First-principles data

According to PBE, tetragonal GeV2Te4 [#119] has a calculated band gap of 0.0 eV. According to LDA, monoclinic TiSnSe4 [#10] has a cell volume per atom of 23 Å3/atom.